First-principles data

GGA-PBEsol predicts that tetragonal LiHg$_2$Al$_2$ [P4/nmm, No. 129] has a density of 7.300 g/cm³, a mean distance to the nearest neighbour of 2.721 Å, a lattice constant a of 4.158 Å, a lattice constant c of 12.16 Å and a mean distance from the Hg site to its first shell of neighbours of 2.854 Å.